DFT results

According to r²SCAN, the (110) surface plane of AlMg22La6 (Fm-3m, cubic) (remark: on the La2Mg10Al side of (110), with the saddle 0.07 eV below the gas) has a barrier to splitting gaseous H2 in r2SCAN of 0 eV.

At the r²SCAN level, the (01-12) surface plane of CuCeGeH (P-3m1, trigonal) (remark: on (01−12), nearest to Ge) shows a barrier to splitting gaseous H2 in r2SCAN of 0.029 eV.

According to r²SCAN, the (20-1) surface plane of InHg2AgSe4 (Cm, monoclinic) (remark: on the second side of (20−1), next to Hg and Se) has a barrier to splitting gaseous H2 in r2SCAN of 0.848 eV, an energy of H2's fragments side by side in r2SCAN of 0.21 eV and a transition-state energy for splitting H2 in r2SCAN of 0.85 eV.

At the r²SCAN level, the (11-20) surface of Hg5TeS4 (P3m1) (remark: on (11−20), next to Hg and S) shows a barrier to splitting gaseous H2 in r2SCAN of 1.011 eV, an energy of H2's fragments side by side in r2SCAN of 0.52 eV and a transition-state energy for splitting H2 in r2SCAN of 1.01 eV.

At the r²SCAN level, the (211) surface plane of Au3Cs4 (I-43d, cubic) (remark: on the second side of (211), next to Au and Cs) shows a barrier to splitting gaseous H2 in r2SCAN of 0.733 eV and a transition-state energy for splitting H2 in r2SCAN of 0.73 eV.

According to r²SCAN, the (010) surface of Y2Ir3Ge5 (Ibam) (remark: on (010), next to Ge) has a barrier to splitting gaseous H2 in r2SCAN of 0.16 eV, a barrier to splitting adsorbed H2 in r2SCAN of 0.40 eV, a transition-state energy for splitting H2 in r2SCAN of 0.16 eV and an energy of H2's fragments side by side in r2SCAN of -0.68 eV.

At the r²SCAN level, the (100) surface plane of ordered V5Ge1.5Si1.5 (Fmm2, orthorhombic) (remark: on (100), with the saddle 0.46 eV below the gas) shows a barrier to splitting gaseous H2 in r2SCAN of 0 eV.

At the r²SCAN level, the (010) surface of Ga3SbTe3 (Cm) (remark: on (010), next to Ga and Te) shows a barrier to splitting gaseous H2 in r2SCAN of 0.611 eV, an energy of H2's fragments side by side in r2SCAN of 0.54 eV and a transition-state energy for splitting H2 in r2SCAN of 0.61 eV.

According to r²SCAN, the (102) surface of chalcopyrite CdSiAs2 (I-42d) (remark: on (102), nearest to As and Si) has a barrier to splitting gaseous H2 in r2SCAN of 0.399 eV and a transition-state energy for splitting H2 in r2SCAN of 0.40 eV.

According to r²SCAN, the (100) surface of Cu2CdSiSe2S2 (C2) (remark: on (100), next to Cu and S) has a barrier to splitting gaseous H2 in r2SCAN of 1.55 eV, an energy of H2's fragments side by side in r2SCAN of 1.54 eV and a transition-state energy for splitting H2 in r2SCAN of 1.55 eV.

According to the study of a molecule's splitting in DFT (r2SCAN, on a path from the gas that only a learned potential relaxed), the (10-14) surface plane of NiTh2P2 (P63/mmc, hexagonal) (remark: on (10−14)) has a barrier to splitting gaseous H2 in r2SCAN of 0 eV.

At the r²SCAN level, the (11-2) surface plane of orthorhombic yttrium nickelate perovskite (remark: on (11−2), next to Ni and O) shows a barrier to splitting gaseous H2 in r2SCAN of 0.16 eV, a barrier to splitting adsorbed H2 in r2SCAN of 0.30 eV, a transition-state energy for splitting H2 in r2SCAN of 0.16 eV and an energy of H2's fragments side by side in r2SCAN of -1.83 eV.

At the r²SCAN level, the (100) surface of Hg3CdTe4 (P-43m) (remark: on (100), nearest to Hg and Te) shows a barrier to splitting gaseous H2 in r2SCAN of 1.563 eV, an energy of H2's fragments side by side in r2SCAN of 0.97 eV and a transition-state energy for splitting H2 in r2SCAN of 1.56 eV.

At the r²SCAN level, the (110) surface of ZrZn (Pm-3m) (remark: on (110)) shows a barrier to splitting gaseous H2 in r2SCAN of 0 eV.

At the r²SCAN level, the (01-15) surface of Fe4Ni (R-3m) (remark: on (01−15), nearest to Fe) shows a barrier to splitting gaseous H2 in r2SCAN of 0.01 eV.

At the r²SCAN level, the (110) surface plane of Co2FeB (Pnma, orthorhombic) (remark: on (110), with the saddle 0.11 eV below the gas) shows a barrier to splitting gaseous H2 in r2SCAN of 0 eV.

According to r²SCAN, the (10-14) surface of TiCrC2 (R-3m) (remark: on (10−14), next to C and Ti) has a barrier to splitting gaseous H2 in r2SCAN of 0.499 eV, a barrier to splitting adsorbed H2 in r2SCAN of 0.65 eV, a transition-state energy for splitting H2 in r2SCAN of 0.50 eV and an energy of H2's fragments side by side in r2SCAN of 0.34 eV.

According to r²SCAN, the (102) surface plane of LaPbO (P4/nmm, tetragonal) (remark: on (102), next to La and Pb) has a barrier to splitting gaseous H2 in r2SCAN of 0.594 eV, an energy of H2's fragments side by side in r2SCAN of 0.36 eV and a transition-state energy for splitting H2 in r2SCAN of 0.59 eV.

At the r²SCAN level, the (131) surface plane of Ni5Mn (Cmmm, orthorhombic) (remark: on (131), with the saddle 0.29 eV below the gas) shows a barrier to splitting gaseous H2 in r2SCAN of 0 eV.

According to r²SCAN, the (001) surface plane of Al6PdSr (P4/mmm, tetragonal) (remark: on (001), next to Al and Sr) has a barrier to splitting gaseous H2 in r2SCAN of 0.11 eV, a barrier to splitting adsorbed H2 in r2SCAN of 0.17 eV and a transition-state energy for splitting H2 in r2SCAN of 0.11 eV.

At the r²SCAN level, the (010) surface plane of In3HfMg2 (Cmmm, orthorhombic) (remark: on (010), next to In and Mg) shows a barrier to splitting gaseous H2 in r2SCAN of 0.662 eV, an energy of H2's fragments side by side in r2SCAN of 0.26 eV and a transition-state energy for splitting H2 in r2SCAN of 0.66 eV.

According to r²SCAN, the (10-11) surface plane of 1H-AlCaSi (remark: on the Al side of (10−11), next to Al and Ca) has a barrier to splitting gaseous H2 in r2SCAN of 0.253 eV, a barrier to splitting adsorbed H2 in r2SCAN of 0.35 eV and a transition-state energy for splitting H2 in r2SCAN of 0.25 eV.

According to r²SCAN, the (11-20) surface plane of ordered Mg0.5Zn0.5Se0.5S0.5 (R3m, rhombohedral) (remark: on (11−20), next to Mg and S) has a barrier to splitting gaseous H2 in r2SCAN of 1.17 eV, a barrier to splitting adsorbed H2 in r2SCAN of 1.31 eV, a transition-state energy for splitting H2 in r2SCAN of 1.17 eV and an energy of H2's fragments side by side in r2SCAN of 1.15 eV.

According to r²SCAN, the (100) surface plane of WInO4 (P2/c, monoclinic) (remark: on (100), next to In) has a barrier to splitting gaseous H2 in r2SCAN of 1.51 eV, a transition-state energy for splitting H2 in r2SCAN of 1.51 eV and an energy of H2's fragments side by side in r2SCAN of 0.93 eV.